| Compound | System | Method | Distance between the hydrogen solute and its closest cobalt neighbor [Å] | Distance between the hydrogen solute and its closest silicon neighbor [Å] | Bader charge of the H solute [e] | Voronoi atomic volume of segregated H [Å³] |
|---|---|---|---|---|---|---|
| interstitial H at the Σ11 (113)[1-10] symmetric tilt grain boundary in fluorite CoSi2 | most stable site, one solute atom per 0.94 nm² | r2SCAN | 1.52 | 1.78 | -0.40 | 11.7 |